DFT results

Formula	Symmetry	Case	Method	Remark	Result
W3Ag	P2/m	+1% biaxial strain in the (001) plane	r²SCAN	-	DOS near EF (about ±0.2 eV) 0.621 states/eV per atom
cubic Laves phase CaIr2	-	-	PBE	-	DOS near EF (about ±0.2 eV) 0.998 states/eV per atom
TiVN2	Pmm2	-	PBEsol	-	DOS near EF (about ±0.2 eV) 0.784 states/eV per atom; average vF 2.156 10⁵ m/s
WNbO4	P-6m2	-3% biaxial strain in the (0001) plane, other dimensions held	PBE+D3(BJ)	-	DOS near EF (about ±0.2 eV) 0.428 states/eV per atom; mean biaxial stress (tension positive) -20.88 GPa
InGaNAs	R3m	-	PBEsol	-	DOS near EF (about ±0.2 eV) 0.106 states/eV per atom
MnNbSe4	P-6m2	-	PBE	-	DOS near EF (about ±0.2 eV) 0.693 states/eV per atom; DOS spin polarization near EF -24.70 %; highest spin magnetic moment among all atomic sites 3.197 μ_B
WMo3	R-3m	+1.2% uniaxial strain along [1-100]	PBE	-	DOS near EF (about ±0.2 eV) 0.589 states/eV per atom; average vF 7.344 10⁵ m/s; ΔE vs. the undeformed cell 2.051 meV per atom; applied uniaxial stress (σ > 0 for tension) 3.587 GPa
SbAs	R3m	+1.5% shear strain between [11-20] and [0001]	r²SCAN+D3(BJ)	-	DOS near EF (about ±0.2 eV) 0.065 states/eV per atom; ΔE vs. the undeformed cell 0.768 meV per atom; σ_shear 0.648 GPa
Zn2SSe	R-3m	-	r²SCAN	-	DOS near EF (about ±0.2 eV) 0.128 states/eV per atom
PbCaW2S6	P4/mmm	-	PBEsol	doubtful	DOS near EF (about ±0.2 eV) 0.367 states/eV per atom
ZrTaPtZn	P4mm	-	PW91+SOC	-	DOS near EF (about ±0.2 eV) 0.907 states/eV per atom; average vF 3.515 10⁵ m/s
HgZrNSb	P3m1	on the lattice of HgTiNSb	MS2	doubtful	DOS near EF (about ±0.2 eV) 0.177 states/eV per atom